Calculated properties

zircon (ZrSiO$_4$), complex formed by a N atom occupying an O lattice site and a missing O atom (N$_\text{O}$–v$_\text{O}$), charge +2, spin 1/2, about Cs symmetry, nucleus: Si with 3 O at 1.63 Å and 1 N at 1.77 Å, 1.77 Å from the atom with the most spin by HSE06 (remark: the isotropic part lacks core polarization) -> isotropic hyperfine constant a(²⁹Si) 31.5 MHz, ²⁹Si dipolar hyperfine coupling T (A∥ = a$_{iso}$ + 2T) 0.96 MHz
dissociation of adsorbed cyclo[CH(CH$_2$CH$_3$)CH$_2$CH$_2$CH$_2$CH$_2$] into cyclo[C(CH$_2$CH$_3$)CH$_2$CH$_2$CH$_2$CH$_2$]* and H* on Co/Si-terminated CoSi$_2$(110) by harmonic transition-state theory on rev-vdW-DF2 (remark: this method missed its lab check on barriers) -> log10 of the forward rate constant in s⁻¹ at 200 °C 0.2, log10 of the forward rate constant in s⁻¹ at 300 °C 2.4, log10 of the forward rate constant in s⁻¹ at 400 °C 3.9, log10 of the reverse reaction rate per site in s⁻¹ at unit coverages and 300 °C 5.8, log10 γ at 300 °C, γ = reaction probability per gas-surface collision -9.0
InAl3As4 in P-43m, interstitial Li, an ordered alloy by DD-RSH-CAM + a hydrogenic model with r2SCAN's band mass (remark: a lower state may be missing; this method missed its lab check) -> transition level ε(1+/0) measured from the VBM 2.20 eV, transition level ε(1+/0) measured down from the CBM 0.06 eV
Co_2 on clean α-MoO$_3$(010), most stable structure located, not reacted with the substrate by HSE06+D3(BJ)//r2SCAN+rVV10 (remark: the same calculation in r2SCAN+rVV10 missed its lab check; may include a change of the surface itself; an atom lies within the surface) -> cluster binding energy per atom with respect to atoms in vacuum (> 0 if bound) 3.13 eV
amorphous InGaZnO4 with 6.9 OH per nm², gain peak (mostly the O-H stretch of weakly hydrogen-bonded OH bonded to Ga) in the infrared difference spectrum (after less before, reacting groups only, field normal to the surface, 20 cm-1 line width) of the step O-ZrCl3* + H2O → O-ZrCl2(OH)* + HCl (earlier: ZrCl4 binds at O-H and loses Cl as HCl), 1.2 nm² cell by r2SCAN+rVV10 (remark: not checked against measurements; one small patch, and a learned potential made the glass; other bonds also changed, which the equation doesn't show; the product may have lower forms) -> ΔI$_{IR}$ gained per cell (equal-height single line) 1.5 km/mol
zinc-blende gallium(III) arsenide in F$\bar{4}$3m, Nb atom occupying a Ga lattice site (Nb$_\text{Ga}$), q = +1, spin S = 1/2 by r2SCAN (remark: sensitive to a small gap between the defect's levels) -> smallest eigenvalue of the on-site force-constant matrix of Nb 13.7 eV/Å², middle eigenvalue of the on-site force-constant matrix of Nb 13.7 eV/Å², on-site force constant of Nb along the stiffest direction 15.4 eV/Å²
pristine (110) surface of rutile TiO$_2$, ordered monolayer of the thiol C11H25NS (R-SH → RS* + H*, R = 11-aminoundecyl, H* on a surface anion) by r2SCAN+rVV10 on rev-vdW-DF2 geometries (remark: not checked against measurements; sensitive to the slab's thickness; a small difference, which magnifies errors; at one density or more, not every molecule is bonded to the surface; at one density or more, protons moved, so the layer isn't quite the equation's product) -> reaction energy ΔE$_r$ per molecule inserted into the monolayer (from 3.49 to 5.23 molecules/nm², negative if downhill) -1.2 eV
the reaction Ir(C2H4)2(Cp)* → Ir(cyclo[CCHCHCHCH])(C2H4)2* + H* on Ir(111) precovered with 5.6 NH per nm², 1.61 nm² cell by harmonic transition-state theory on rev-vdW-DF2 (remark: this method missed its lab check on clean surfaces' barriers; the layer rearranges into a lower form than its reference; counts from the reactant's rearranged layer; the search may have missed a lower arrangement of the layer; may be too fast, as any rise to the separated fragments isn't counted) -> log10 of the forward rate constant in s⁻¹ at 200 °C 7.0, log10 of the forward rate constant in s⁻¹ at 300 °C 8.0, log10 of the forward rate constant in s⁻¹ at 400 °C 8.6